DFT results

PBE predicts that rock-salt InN (space group Fm-3m) has an electronic DOS in a window of about ±0.2 eV centered on the Fermi energy of 0.014 states/eV per atom, a G_VRH of 95.98 GPa, a Young's modulus (Voigt–Reuss–Hill average) of 240.3 GPa, a relative energy vs. the wurtzite polymorph of 221.2 meV per atom, a νH of 0.252 and a longitudinal sound velocity vl (polycrystalline) of 5.921 km/s.
HSE06 predicts that tetragonal perovskite PbVO3 (under biaxial strain of +1.6% in the (110) plane) has a maximum local spin moment of 1.015 μ_B.
PBE+D3 gives Cd2B2O5 (space group No. 2) (under biaxial strain of +1.5% in the (010) plane, other dimensions fixed) (remark: doubtful) a harmonic average of the effective mass of holes over crystal directions of 3.876 m_e.
LDA gives rock-salt TaC (+1.5% [111] uniaxial strain) (remark: doubtful: it includes the strain energy of another functional's geometry) a ΔE vs. the undeformed cell of 6.517 meV per atom.